Computed values

crystal	case	theory	remark	defect transition level (+1/0) above EV of GaN [eV]
Cl-decorated V_O near the interface between SiO2 and the polar GaN surfaces	amorphous SiO2 on GaN(0001) (Ga face), interface no. 1, 0.7 Å from the interface into the SiO2	HISS	one site in one model; a metastable level in HSE06; the same calculation in HSE06 missed its lab check	3.51